DFT results

Formula & System & Functional & Remark & Energy above the wurtzite phase [meV per formula unit] \\
\hline
Mg/Si co-doped rocksalt Al$_{0.67}$Sc$_{0.33}$N with 4.17% Mg and 4.17% Si on the cation sites & stress-free, Al$_{28}$Sc$_{16}$Si$_2$Mg$_2$N$_{48}$ SQS supercell, one configuration & PBEsol & the same calculation in r2SCAN+rVV10 missed its lab check & 37.3 \\